Compound  Case  Theory  Remark  Kinetic energy of the reflected Kr [eV]  Share of its energy that the reflected Kr keeps [%]
amorphous SiO2 with 1.4 free OH per nm²  one impact of a neutral 25 eV Kr atom, incident along the normal, aimed at a point 0.1 Å from the highest Si atom, on a line that passes 1.28 Å from O at the top and 1.96 Å from H 0.1 Å above the top, slab at 0 K  r2SCAN molecular dynamics  not checked against measurements; the total energy wasn't well conserved; one trajectory, not a mean; a learned potential made the glass  0.51  2.1